According to r²SCAN, SrMg2Au3 in Cmcm has a Sr 4d projected DOS at the Fermi level (states/eV per Sr atom) of 0.61 and an Au 5d projected DOS at the Fermi level (states/eV per Au atom) of 0.044.